DFT results

We ran PBEsol on Be₂Cd₄SeTe₅ (P3m1) and found that its bulk modulus is 47 GPa.
When Cs₂Ba₂AsSb (P4mm) (pressurized to 2 GPa) is calculated with PET-OMAD-S (machine-learned potential), the volume is 41.9 Å³ per atom.
When Ni₇Ge (Fm3̄m) (+2.4% equibiaxial strain in (001)) is calculated with r2SCAN, the volume is 11.0 Å³ per atom.
We ran PET-OMat-S (machine-learned potential) on AuMgBi (P3m1) and found that its lowest optical phonon at the zone centre (negative if imaginary) is 38.01 cm⁻¹.